Calculated properties

ωB97M-V//r²SCAN+rVV10 with a CCSD(T) cluster correction run on F-covered α-cristobalite SiO2(101), 4.9 F per nm², ligand transfer F* + SiHCl(CH3)2 → H* + SiFCl(CH3)2, which hands H to a top Si atom (originally bonded to 3 O and 1 F), surface area of 1.63 nm² per cell (remark: r2SCAN+rVV10 missed its lab check on barriers) finished: activation barrier relative to the adsorbed state = 1.99 eV, saddle-point energy relative to the separated reactants = 1.59 eV, reverse barrier height referenced to the adsorbed products = 2.01 eV, largest cumulative energy rise from any state to a later one on the reaction and desorption pathway = 1.99 eV
r²SCAN on r²SCAN+rVV10 geometries run on non-crystalline TiSi2O6, reaction Si-O + NH3 → Si-NH2 + H-O of one molecule with one Si-O bond, mean from a sample of 3 typical bonds (remark: barely checked against measurements; a learned potential made the glass; probably about 0.2 eV too low, to judge by coupled cluster on molecules; the search is unsure in glasses with a metal; at some sites the attacked bond doesn't fully break; includes the molecule's move from another atom, where it may react more easily) finished: barrier to reaction from the molecule's energetically most favourable state beside the bond = 2.44 eV
HSE06-D3(BJ)//r²SCAN+rVV10 run on pristine In0.5Ga0.5As(110), etch step CH3Cl(g) → CH3 (on 1 As) + Cl (on 1 In) (CH3Cl breaking its C-Cl bond), simulation cell of 1.46 nm² (remark: not checked against measurements; the alloy is an ordered stand-in) finished: activation barrier relative to the adsorbed reactants = 0.76 eV, saddle-point energy relative to the separated-reactant asymptote = 0.15 eV, ΔE‡_rev = 1.67 eV, overall activation energy (maximum energy increase from any state to any subsequent state) = 0.76 eV
HSE06-D3(BJ)//r²SCAN+rVV10 with a ωB97M-V cluster correction run on Ge(111) surface with each topmost Ge atom bonded to one H atom, etch step (*Ge)SiCl3 + HCl(g) → *GeH + SiCl4(g) (HCl breaking the last Si-Ge back bond), simulation cell of 1.25 nm² (remark: r2SCAN+rVV10 missed its lab check on barriers) finished: activation barrier relative to the adsorbed reactants = 2.27 eV, saddle-point energy relative to the separated-reactant asymptote = 2.06 eV, reverse activation barrier with respect to the adsorbed final state = 2.61 eV, max(E_later − E_earlier) over all pairs of states on the reaction pathway, desorption included = 2.27 eV
rev-vdW-DF2 on r²SCAN+rVV10 geometries run on organosilicate glass (SiCOH) with one methyl group to three Si (modelled as Si30C10O55H30), reaction Si-CH3 + CH3OH → Si-OCH3 + CH4 of one molecule with one Si-CH3 bond, at the bond with the lowest transition state found (remark: barely checked against measurements; the glass is a bond-switching model; probably about 0.2 eV too low, to judge by coupled cluster on molecules) finished: barrier to reaction from the molecule's energetically most favourable state beside the bond = 1.77 eV
HSE06-D3(BJ)//r²SCAN+rVV10 with a ωB97M-V cluster correction run on diamond(100)-(2×1) with each dimer atom capped by one H, etch step (*C)2(*CH)CH + NF2(g) → (*C)2(*CH)C• + NHF2(g) (NF2• taking H), simulation cell of 1.01 nm² (remark: r2SCAN+rVV10 missed its lab check on barriers; semilocal DFT tends to lower or remove radicals' barriers) finished: activation barrier relative to the adsorbed reactants = 1.15 eV, saddle-point energy relative to the separated-reactant asymptote = 1.06 eV, max(E_later − E_earlier) over all pairs of states on the reaction pathway, desorption included = 1.43 eV
HSE06-D3(BJ)//r²SCAN+rVV10 run on (100) silicon with a 2×1 dimer reconstruction and every dimer atom singly Br-terminated, etch step (*Si)2SiBr2 + HCl(g) → (*Si)SiBr2Cl + *SiH (HCl breaking the Si-Si back bond; once the site has reacted with 1 Br2), simulation cell of 1.18 nm² (remark: r2SCAN+rVV10 missed its lab check on barriers; a barrierless path may exist; a lower path may exist; includes the strain of a crowded layer; one ligand starts as a bridge to another atom) finished: activation barrier relative to the adsorbed reactants = 2.14 eV, saddle-point energy relative to the separated-reactant asymptote = 1.91 eV, ΔE‡_rev = 1.67 eV
RPBE//r²SCAN+rVV10 run on bare a-Al2O3 slab, ligand transfer O* + CF4 → O-CF3* + F*, which hands F to a top Al atom (originally bonded to 3 O), surface area of 1.11 nm² per cell (remark: not checked against measurements; one patch of a glass that a learned potential made) finished: activation barrier relative to the adsorbed state = 1.48 eV, saddle-point energy relative to the separated reactants = 1.58 eV, backward reaction barrier = 3.27 eV, overall energy barrier (largest energy rise from any state to any later state) = 1.58 eV
HSE06-D3(BJ)//r²SCAN+rVV10 run on (0001) LaF3, ligand transfer F* + Al(CH3)3 → CH3* + AlF(CH3)2, which hands CH3 to a top La atom (originally bonded to 9 F; already with 2 CH3 in place of as many F), surface area of 1.33 nm² per cell (remark: r2SCAN+rVV10 missed its lab check on barriers; a higher saddle may lie on the way; the barrier may be largely the molecule's release from another site) finished: activation barrier relative to the adsorbed state = 1.78 eV, saddle-point energy relative to the separated reactants = 0.14 eV, reverse barrier height referenced to the adsorbed products = 0.52 eV
rev-vdW-DF2//r²SCAN+rVV10 run on hydroxylated monoclinic HfO2(-111), with 2.3 terminal OH and 2.3 bridging OH per nm², reaction O-H* + AsCl3 → O-AsCl2* + HCl (first ligand exchange), in-plane supercell area of 1.31 nm² (remark: r2SCAN+rVV10 missed its lab check on barriers; the reference surface relaxed to a lower form; the surface rearranged as it relaxed) finished: energy barrier relative to the adsorbed reactants = 0.44 eV, saddle-point energy relative to the reactant asymptote = -0.73 eV, reverse activation barrier E_a,r with respect to the adsorbed products = 0.17 eV, overall barrier E_b (biggest climb from any state to a downstream state, up to and including desorption) = 0.64 eV
ωB97M-V//r²SCAN+rVV10 run on hydroxylated hexagonal La2O3(0001) with a surface OH concentration of 10.0 × 10¹⁴ cm⁻², reaction O-TaCl4* + H2O → O-TaCl3(OH)* + HCl (co-reactant's ligand exchange; following O-H* + TaCl5 → O-TaCl4* + HCl; the grafted Ta is bonded to two O of the surface; one surface proton has also moved), A = 1.20 nm² per surface cell (remark: r2SCAN+rVV10 missed its lab check on barriers; a lower path may exist; the saddle may be that of another motion) finished: activation barrier relative to the adsorbed state = 0.75 eV, ΔE_TS with reactants at infinite separation as reference = -0.02 eV, reverse barrier (from the adsorbed state) = 0.80 eV, max(E_j − E_i) over all states i and later states j of the reaction path, including the desorbed state = 1.09 eV
r²SCAN on r²SCAN+rVV10 geometries run on non-crystalline GeS2, reaction S-S + NH3 → S-NH2 + H-S of one molecule with one S-S bond, at the bond with the lowest TS energy found (remark: barely checked against measurements; a learned potential made the glass; probably about 0.2 eV too low, to judge by coupled cluster on molecules; includes the molecule's move from another atom, where it may react more easily) finished: barrier to reaction from the molecule's energetically most favourable state beside the bond = 2.01 eV